According to G0W0@ωB97X-D3(BJ)//ωB97X-D3(BJ), gaseous SiF3(NEt2) (name: (diethylamino)trifluorosilane) (remark: not checked against measurements) has a binding energy of occupied level 24, counted from the highest, with levels of like energy grouped of 38.2 eV.